Simulation summary

We ran MACE-MPA-0 (machine-learned potential) on KCd$_{2}$BO$_{3}$BrCl in R3 and found that its formation energy is -1.78 eV/atom.
When LuCuGa in P6$_{3}$/mmc is calculated with DFT-PBEsol, the formation energy is -0.51 eV/atom.
We ran DFT (LDA) on TiV2CN2 in I4mm and found that its formation energy is -1.35 eV/atom.
When AgZn$_{2}$I$_{5}$ in P1 is calculated with rev-vdW-DF2, the formation energy is -0.71 eV/atom.